DFT results

Q: What does PBE0-D3(BJ) give for the gas-phase reaction AlMe3(NH3) → AlMe3 + NH3?
A: The Al-N distance to the leaving ligand in the reactant is 2.078 Å, the total Wiberg-Mayer bond order to the leaving ligand is 0.39, the relaxed force constant of the bond that breaks is 97 N/m, the Bader charge on the leaving ligand in the reactant is 0.02 e and the electronic dissociation energy to unrelaxed fragments is 125 kJ/mol.

Task: estimate the HSE06 ΔSCF on r²SCAN geometries result for a Pd-on-Al substitution in corundum (aluminum oxide) (charge +1, atom: Al with 6 O at 1.82 to 2.04 Å, 2.7 Å from the defect) (remark: such values missed their lab check, which had only other elements).
Answer: core-level Al 2p binding-energy shift (relative to the perfect crystal) 0.72 eV

Task: estimate the r²SCAN+rVV10 result for the reaction Cu(CH3COO)2* → Cu(CH3COO)2(g) at the added Cu atom (originally bonded to 3 Cu) on Cu(111) carrying one adatom (1.37 nm² cell) (remark: not checked against measurements).
Answer: desorption energy of the etch product 2.70 eV

Task: estimate the PBEsol ΔSCF on r²SCAN+rVV10 geometries result for a surface Ga atom (bonded to 4 O, and to O of the adsorbate; 2.6 Å below the adsorbate-free surface's top heavy atom) beside intact adsorbed H2O on a-InGaZnO₄ (6.9 OH/nm²) (coverage 0.86 per nm²) (remark: its lab check passed, but had no case like this; one small patch, and a learned potential made the glass; the surface is metastable, as it has a lower form; its calibration, in a metal, may not carry over).
Answer: core-level Ga 2p3/2 binding energy (from the vacuum level of the adsorbate-free surface, calibrated to one measured line) 1121.99 eV

Task: estimate the r²SCAN + T-matrix and Boltzmann transport result for Ta at a substitutional site in diamond-cubic germanium (No. 227) (charge -1, 2 unpaired electrons, no free-carrier scattering) (remark: this method missed its lab check on dopants that give free carriers; leaves out scattering by the defect's spin or reorientation).
Answer: lattice thermal conductivity at 300 K (1e17 defects/cm³) 60.3 W/(m K), lattice thermal conductivity at 300 K (1e18 defects/cm³) 59.2 W/(m K), lattice thermal conductivity at 300 K (1e19 defects/cm³) 52.4 W/(m K), lattice thermal conductivity at 300 K (1e20 defects/cm³) 33.9 W/(m K) and lattice thermal conductivity at 300 K (1e21 defects/cm³) 13.4 W/(m K)

Task: estimate the HSE06 on r²SCAN geometries result for a Ga atom (bonded to 5 O; to 4 O without the defect; 3.92 Å from the defect) at interstitial H (charge -1; as H on metal; nearest metals Ga at 1.6 Å, Ga at 1.9 Å, Ga at 2.8 Å, Ga at 2.9 Å and Ga at 2.9 Å) in Ga₂O₃ (amorphous) (remark: such values missed their lab check; a learned potential made the glass; usually not the lowest form at this charge).
Answer: quadrupole coupling C_Q of ⁷¹Ga -10.8 MHz

Q: What does HSE06-D3(BJ)//r²SCAN+rVV10 with a CCSD(T) cluster correction give for the etch step (*Si)2Si(OH)2 + H2O(g) + H2O(g) → (*Si)Si(OH)3 + *SiH + H2O(g) (H2O breaking the Si-Si back bond, with a second H2O as the proton's relay; once the site has reacted with 1 H2O) on Si(100)-(2×1), with one H on each dimer atom (1.18 nm² cell) (remark: r2SCAN+rVV10 missed its lab check on barriers)?
A: The activation barrier (from the adsorbed state) is 1.58 eV, the transition-state energy (relative to the separated reactants) is 0.63 eV and the reverse barrier (from the adsorbed products) is 1.74 eV.

Task: estimate the r²SCAN+rVV10 result for polar orthorhombic (Pca21) Hf0.5Zr0.5O2 with Ce on 6.25% of the cation sites (clamped to the polar phase's (111) plane at +1% biaxial strain, in its own lowest orientation, one quasi-random Hf15Zr15Ce2O64 cell) (remark: not checked against measurements).
Answer: energy relative to the polar Pca21 film 0.0 meV per formula unit

Q: What does binary-encounter-Bethe (BEB) theory on Hartree-Fock orbitals with an ωB97M-V threshold give for gaseous MoCl5(NH2) (name: amidopentachloromolybdenum) (remark: not checked against measurements; Hartree-Fock's electronic state may differ from DFT's)?
A: The total electron-impact ionization cross section at 12 eV is 0.190 Å², the total electron-impact ionization cross section at 15 eV is 2.23 Å², the total electron-impact ionization cross section at 20 eV is 7.28 Å², the total electron-impact ionization cross section at 30 eV is 14.2 Å², the total electron-impact ionization cross section at 50 eV is 20.0 Å² and the total electron-impact ionization cross section at 70 eV is 21.2 Å².

Task: estimate the rev-vdW-DF2 result for NH/Ru(101̄1) (0.93 nm² cell) (remark: the surface itself rearranges; a forced packing, past saturation).
Answer: mean formation energy per adsorbate (16.2 per nm², against NH3(g) and H2(g)) 0.35 eV

Q: What does ωB97M-V/SMD//B3LYP-D4 with 12 explicit outer waters give for the [Ge(C₂H₄NO₂)(OH)₃] species in an aqueous medium (trigonal bipyramidal, singlet, ligand bound by 1 O on N and 1 carbonyl O, protonated at amide N; ligand, in any protonation state: acetohydroxamate)?
A: The total intrinsic atomic orbital charge on the outer waters is 0.08 e.

Task: estimate the rev-vdW-DF2//r²SCAN+rVV10 result for CF₃ on Si₀.₅Ge₀.₅(100)-(2×1):H, one H on every dimer atom (coverage 0.82 per nm², intact) (remark: not checked against measurements; one random arrangement of the alloy; at best metastable, as a reacted form is lower in r2SCAN+rVV10; a bond of the surface opens).
Answer: adsorption energy (negative if bound) -1.09 eV

Task: estimate the PBEsol ΔSCF on r²SCAN+rVV10 geometries result for an O atom (in C4H10O3P; bonded to H and P) of reacted BuPO3H2 (split into C4H10O3P (on Si) and H (on O)) on dried amorphous SiO2, with strained, exposed Si and 1.4 free OH per nm² (coverage 0.69 per nm²) (remark: not checked against measurements; one small patch, and a learned potential made the glass; the surface is metastable, as it has a lower form; other products may be lower).
Answer: core-level O 1s binding-energy shift (relative to O bonded to H and P in gaseous BuPO3H2) 0.29 eV

Task: estimate the PBE0-D3(BJ) result for the gas-phase reaction SiMe3(NHSiMe3) + H2O → SiMe2(NHSiMe3)(OH) + CH4.
Answer: reaction enthalpy at 298 K -104.6 kJ/mol and reaction entropy at 298 K and 1 bar -7 J/(mol K)

Q: What does HSE06 ΔSCF on r²SCAN+rVV10 geometries give for a Hf atom (in C12H27HfO3; bonded to 3 O, and to 2 N of the surface) of the adsorbed product of the step N-H* + Hf(OtBu)4 → N-Hf(OtBu)3* + tBuOH on β-Si3N4(0001) with 6.0 NH2 and 6.0 NH per nm² (coverage 0.67 per nm²) (remark: its lab check passed, but had no case like this; its calibration, in a metal, may not carry over; the product may have lower forms; less sure for a transition metal in a compound)?
A: The core-level Hf 4f7/2 binding energy (from the vacuum level of the adsorbate-free surface, calibrated to one measured line) is 20.02 eV.

Q: What does r²SCAN+rVV10//rev-vdW-DF2 give for TiHI₃* → TiI₃* + H* on the Al-terminated Al₃Ti(110) surface (remark: the same calculation in rev-vdW-DF2 missed its lab check; the saddle has no imaginary mode on a rigid slab)?
A: The activation barrier from the adsorbed reactant is 0.46 eV.

Q: What does r²SCAN give for an O atom (bonded to 4 Zn; 2.58 Å from the defect) at interstitial H (charge +1; as a hydroxyl; nearest metals Zn at 2.3 Å, Zn at 2.4 Å, Zn at 2.5 Å, Zn at 2.6 Å and Zn at 2.7 Å) in amorphous In-Zn-O with In:Zn = 1:3 (remark: such values missed their lab check; a learned potential made the glass)?
A: The quadrupole coupling C_Q of ¹⁷O is 2.67 MHz and the field-gradient asymmetry η is 0.18.

Q: What does r²SCAN+rVV10 give for polar orthorhombic (Pca21) ZrO₂ with Y on 6.25% of the cation sites and compensating vacancies on 1.56% of the O sites ((111) film at 0% biaxial strain, one quasi-random Zr30Y2O63 cell, uniform polarization reversal with the polar and spacer layers swapping roles)?
A: The volume per cation site (at the transition state) is 34.19 Å³ and the calculated band gap (at the transition state) is 4.03 eV.

Task: estimate the r²SCAN + transition-state theory with a kT/h prefactor result for oxygen vacancy (V_O) close to the interface between amorphous HfO₂ and amorphous InGa₃Zn₂O₈ (6.3 Å into the amorphous InGa3Zn2O8 from interface 1, total charge +1, reaction: H in the O vacancy → the vacancy + H on a nearby anion) (remark: one path at one site in one model; not checked against measurements).
Answer: log10 of the zero-point-corrected forward rate per second (at 125 °C) 0.2 and log10 of the zero-point-corrected forward rate per second (at 400 °C) 5.6

Task: estimate the r²SCAN result for the nitrogen–vacancy centre in cubic diamond (carbon) (in the lowest form on its migration path) (remark: this method missed its lab check).
Answer: relaxation volume (charge 0) 0.1 Å³

Task: estimate the r²SCAN result for the Σ5 (210)[001] symmetric tilt grain boundary in C11b MoSi2.
Answer: radius of the largest interstitial hole, to the nearest nucleus 2.05 Å

Q: What does r²SCAN give for (Mg, Ta)-codoped w-AlN with Mg on 8.33% and Ta on 4.17% of cation sites (stress-free, one quasi-random Al42Mg4Ta2N48 cell) (remark: the same calculation in r2SCAN+rVV10 missed its lab check)?
A: The electromechanical coupling kt² is 8.8 %.

Task: estimate the scalar-relativistic LDA result for an isolated system of one neutral chlorine atom and one neutral lead atom (lowest electronic state found, head-on collision, by centre-of-mass energy) (remark: not checked against measurements; lacks spin-orbit coupling, which matters here).
Answer: distance of closest approach (at 1 eV) 1.820 Å, distance of closest approach (at 3 eV) 1.755 Å, distance of closest approach (at 10 eV) 1.610 Å, distance of closest approach (at 30 eV) 1.401 Å and distance of closest approach (at 100 eV) 1.117 Å

Q: What does HISS give for a-InGaZnO (In:Ga:Zn = 2:1:3) with one O atom replaced by N (at an O site originally bonded to Ga at 1.86 Å, Zn at 1.95 Å, Ga at 1.95 Å) (remark: a learned potential made the glass; not checked against measurements, and a related check on crystals missed; a single hole may be bound too weakly; one site in one model)?
A: The transition level below conduction band (+1/0) is 0.81 eV, the transition level below conduction band (0/-1) is 1.29 eV, the transition level above valence band (+1/0) is 2.31 eV and the transition level above valence band (0/-1) is 1.83 eV.

Q: What does ωB97X-D3(BJ) give for gaseous AlMe⁺ (doublet, cation of: methylaluminium)?
A: The Hirshfeld charge on the Al atom is 0.90 e, the Hirshfeld charge on the methyl ligand is 0.10 e, the Hirshfeld spin population on the Al atom is 0.68 and the Hirshfeld spin population on the methyl ligand is 0.32.

Q: What does harmonic transition-state theory on optB88-vdW//rev-vdW-DF2 give for the surface reaction CH₂CHCCH* → CH₂CHCC* + H* on the Si-terminated PtSi(011) surface (axes b < a < c) (remark: the same calculation in rev-vdW-DF2 missed its lab check on barriers; the surface itself rearranges)?
A: The log10 of the backward rate constant in s⁻¹ (300 °C, per site at unit coverages) is 2.1.

Q: What does optB88-vdW//rev-vdW-DF2 give for the decomposition of surface-bound NH₃ to surface-bound NH₂ and H on Mo(110) with 10.7 coadsorbed O atoms per nm² (1.12 nm² cell) (remark: the same calculation in rev-vdW-DF2 missed its lab check on clean surfaces' barriers; the layer rearranges into a lower form than its reference; the layer has a lower arrangement that the search missed; the barrier may be too high, as the path starts above the reactants' lowest state)?
A: The reverse activation barrier from the separately adsorbed products is 1.49 eV.

Q: What does binary-encounter-Bethe (BEB) theory on Hartree-Fock orbitals with an ωB97M-V threshold give for gaseous FeMe2 (name: dimethyliron) (remark: not checked against measurements; Hartree-Fock's electronic state may differ from DFT's)?
A: The peak total electron-impact ionization cross section is 9.71 Å² and the electron energy at the peak of the ionization cross section is 73 eV.

Task: estimate the r²SCAN+rVV10//rev-vdW-DF2 result for the decomposition of surface-bound HCOOH to surface-bound COOH and H on Ir(111) with 11.6 coadsorbed F atoms per nm² (1.03 nm² cell) (remark: the same calculation in rev-vdW-DF2 missed its lab check on clean surfaces' barriers).
Answer: activation barrier from the adsorbed reactant 0.83 eV, reverse activation barrier from the separately adsorbed products 1.15 eV and energy of the transition state less that on the clean surface, both relative to the gas -0.92 eV

Q: What does PBE0-D3(BJ) give for the gas-phase reaction InH2(NHMe) → InH2 + NHMe?
A: The In-N distance to the leaving ligand in the reactant is 2.012 Å, the total Wiberg-Mayer bond order to the leaving ligand is 1.03, the relaxed force constant of the bond that breaks is 302 N/m, the Bader charge on the leaving ligand in the reactant is -0.53 e and the electronic dissociation energy to unrelaxed fragments is 301 kJ/mol.

Q: What does LAK on r²SCAN geometries give for an O atom (neighbours Ga at 1.86 Å (which has 4 O), Ga at 1.91 Å (4 O), Ga at 2.04 Å (4 O); 2.67 Å from the defect) at an O vacancy holding one H (charge 0; as H on metal; the missing O was bonded to 2 In and 1 Ga; nearest metals In at 1.8 Å, Ga at 1.9 Å, In at 2.4 Å, Ga at 3.2 Å and Ga at 3.3 Å) in amorphous In-Ga-O with In:Ga = 1:2 (remark: a learned potential made the glass; it may ionize in a larger cell; this form is never the stable one in HSE06)?
A: The net s spin on the atom (in its PAW sphere) is 0.006 electrons and the net p spin on the atom (in its PAW sphere) is 0.037 electrons.

Task: estimate the RPBE on rescaled r²SCAN geometries result for an unsupported 1.84-nm-thick nanosheet with (110) faces, made of CuAl₂ (copper dialuminide) (No. 140) (17 atomic layers, both faces Al-terminated and cut 1.35 Å above the next Al layer, with 4.9 O atoms/nm² adsorbed in an ordered layer on the top face) (remark: not checked against measurements).
Answer: adsorption energy per O atom (against ½ O2, negative if bound, without zero-point energy) -3.85 eV